Formula  System  Functional  Energy relative to the unstrained structure [meV/atom]  Half-trace of the in-plane stress tensor (compression negative) [GPa]
cubic yttrium sesquioxide  -2% (001) biaxial strain  DFT-PBEsol  8.454  -4.617